Computed values

Formula & Symmetry & System & Method & Result \\
\hline
monoclinic AlNbO4 & - & T = 300 K & r2SCAN & heat-carrier mean free path (median) 76 nm; median velocity of the phonons responsible for heat conduction 4.0 km s⁻¹; thermal-conductivity-weighted median phonon lifetime 15 ps \\
MnAsO4 & P21/c & - & r2SCAN+U & highest phonon frequency ω_max 939 1/cm; highest long-wavelength LO phonon frequency ω_LO 939 1/cm; mean vibrational frequency 415 1/cm; Debye temperature Θ_D based on the mean phonon frequency ⟨ω⟩ 795 K; maximum phonon gap width Δω_max 132 1/cm; vibrational energy at 0 K 77.1 meV atom⁻¹ \\
wurtzite MgO & - & - & r2SCAN & Mg-projected mean phonon frequency 362 1/cm; O-projected mean phonon frequency 452 1/cm \\
monoclinic CoGe & C2/m & - & r2SCAN & high-energy cut-off of the phonon spectrum 48 meV \\